DFT results

Crystal, Case, Functional, Remark, ZPE(TS) − ZPE(adsorbed state) [eV], "Change in the transition-state energy on including ZPE, versus separated reactants [eV]"
otherwise H-terminated Si(110), "reaction Al(CH3)3(g) → Al(CH3)2* + CH3* (dissociative adsorption) at two bonded surface atoms (bare Si and bare Si), slab model with a 1.25 nm² lateral cell", r²SCAN+rVV10, the saddle may be that of another motion, -0.01, -0.02